Computed values

Q: What does HSE06 give for Mg3SnBr8 (space group R-3m, No. 166)?
A: The calculated minimum direct energy gap is 3.90 eV, the calculated band-gap energy (incl. SOC) is 3.46 eV and the calculated lowest direct bandgap including spin-orbit interaction is 3.84 eV.

Q: What does r2SCAN give for Na3LiHf2O6 (space group C2/m)?
A: The calculated minimum direct energy gap is 5.50 eV and the calculated band-gap energy (incl. SOC) is 5.38 eV.